First-principles data

Formula & Space group & System & Theory & Result \\
\hline
orthorhombic Fe$_2$VO$_5$ & Cmc2$_1$, No. 36 & - & r²SCAN+U & lead of the best altermagnetic order over the best other -58.4 meV per magnetic atom \\
Ni3TiO5 & P-1 & - & r²SCAN+U & largest atomic moment 1.68 μB; magnetisation 0.00 T; lead of parallel spins over the best other order -75 meV per magnetic atom \\
monoclinic Sn$_2$VO$_3$(BO$_3$) & P2$_1$/c, No. 14 & - & r²SCAN+rVV10 & volume 14 Å³/atom \\
orthorhombic Rh$_3$SbTe$_5$ & Pmn2$_1$, No. 31 & - & r²SCAN+rVV10 & energy of formation -0.5 eV/atom \\
tetragonal ZnSiP$_2$ & P-4m2, No. 115 & reaction: release_Zn & the RPA on a reaction (on r²SCAN's orbitals) & energy to give off solid Zn by the RPA 0.96 eV per Zn atom \\
trigonal Sc$_4$MnCo$_6$Si & P-3m1, No. 164 & - & r²SCAN+rVV10 & bulk modulus 128 GPa \\
Rh2FeAl & Fm-3m & - & r²SCAN & volume 13 Å³/atom \\
orthorhombic MnFeCo$_2$Al$_4$ & Imm2, No. 44 & - & r²SCAN & energy of formation -0.4 eV/atom \\